Q: What does GGA-PBE give for the (001) facet of Hf2NbN3 (space group Immm, #71) (slab thickness = 9.5 Å) (remark: doubtful: it includes the strain energy of another functional's geometry)?
A: The E_surf is 2.70 J m⁻².

Q: What does PET-OMat-S (machine-learned potential) give for the (001) surface of HfZrO4 (space group P-421m) (19.3 Å film)?
A: The E_surf is 1.63 J m⁻².

Q: What does GGA-PBEsol give for the (11-20) facet of Ti2InC (space group P63/mmc, #194) (slab thickness = 7.8 Å)?
A: The E_surf is 2.46 J m⁻².

Q: What does GGA-PBEsol give for the (0001) surface of Mg3Au (space group P63/mmc) (17.0 Å film) (remark: doubtful: it includes the strain energy of another functional's geometry)?
A: The E_surf is 0.97 J m⁻².

Q: What does MACE-MPA-0 (machine-learned potential) give for the (11-20) surface of WC-type NbN (space group P-6m2) (5.9 Å film)?
A: The E_surf is 2.38 J m⁻².

Q: What does PET-MAD-S 1.6 (machine-learned potential) give for the (111) facet of L12 Zr3Al (slab thickness = 5.0 Å)?
A: The E_surf is 1.72 J m⁻².

Task: estimate the MACE-MPA-0 (machine-learned potential) result for the (100) facet of ordered In0.6Ga0.4As0.8Sb0.2 (space group Imm2, #44) (slab thickness = 8.5 Å).
Answer: E_surf 0.43 J m⁻²

Task: estimate the LDA+U result for the (100) surface of Mg5ZnO6 (space group C2/m) (6.3 Å film) (remark: doubtful: it includes the strain energy of another functional's geometry).
Answer: E_surf 1.19 J m⁻²

Q: What does GGA-PBE give for the (110) facet of PbGe (space group F-43m, #216) (slab thickness = 6.8 Å)?
A: The E_surf is 0.46 J m⁻².

Task: estimate the PET-OMat-S (machine-learned potential) result for the (001) facet of ZrSi2 (space group Cmcm, #63) (slab thickness = 5.5 Å).
Answer: E_surf 1.61 J m⁻²

Q: What does PET-MAD-S 1.6 (machine-learned potential) give for the (001) facet of Ca3In2As4 (space group Pnnm, #58) (slab thickness = 8.7 Å)?
A: The E_surf is 0.89 J m⁻².

Q: What does GGA-PBE give for the (11-20) facet of ordered PbS0.5Se0.5 (space group R-3m, #166) (slab thickness = 4.2 Å) (remark: doubtful: it includes the strain energy of another functional's geometry)?
A: The E_surf is 0.17 J m⁻².

Task: estimate the r²SCAN result for the (11-20) surface of CdHgTe2 (space group R3m) (9.4 Å film).
Answer: E_surf 0.20 J m⁻²

Task: estimate the GGA-PBEsol result for the (010) facet of WIrO4 (space group Cmmm, #65) (slab thickness = 10.0 Å).
Answer: E_surf 1.09 J m⁻²

Q: What does GGA-PBEsol give for the (10-10) facet of PtVSi (space group P63/mmc, #194) (slab thickness = 7.3 Å)?
A: The E_surf is 1.84 J m⁻².

Task: estimate the SevenNet-0 (machine-learned potential) result for the (110) surface of B2 IrAl (space group Pm-3m) (16.9 Å film).
Answer: E_surf 1.73 J m⁻²

Task: estimate the PBE+D3(BJ) result for the (100) facet of InGa2As3 (space group Imm2, #44) (slab thickness = 8.2 Å) (remark: doubtful: it includes the strain energy of another functional's geometry).
Answer: E_surf 0.72 J m⁻²

Q: What does GGA-PBE give for the (100) facet of ordered PbS0.8Se0.2 (space group C2/m, #12) (slab thickness = 18.5 Å)?
A: The E_surf is 0.35 J m⁻².

Task: estimate the DFT-LDA result for the (11-20) surface of CdSnSeTe (space group R3m) (6.4 Å film) (remark: doubtful: it includes the strain energy of another functional's geometry).
Answer: E_surf 0.37 J m⁻²

Q: What does CHGNet 0.3.0 (machine-learned potential) give for the (0001) facet of α-Ti (slab thickness = 20.4 Å)?
A: The E_surf is 0.62 J m⁻².
When Ti (P63/mmc) is measured, the mean surface energy is 1.7 J/m².

Task: estimate the rVV10 result for the (100) facet of ThCo2Si2 (space group I4/mmm, #139) (slab thickness = 4.0 Å) (remark: doubtful: it includes the strain energy of another functional's geometry).
Answer: E_surf 2.03 J m⁻²

Task: estimate the GGA-PBEsol result for the (111) surface of Ca2Si (space group Fm-3m) (16.6 Å film) (remark: doubtful: it includes the strain energy of another functional's geometry).
Answer: E_surf 0.56 J m⁻²

Q: What does PBE+D3 give for the (110) facet of CsKTe3 (space group Cmc21, #36) (slab thickness = 13.9 Å) (remark: doubtful: it includes the strain energy of another functional's geometry)?
A: The E_surf is 0.26 J m⁻².

Task: estimate the DFT-LDA result for the (100) surface of In2GaAs3 (space group I-4m2) (4.2 Å film).
Answer: E_surf 0.57 J m⁻²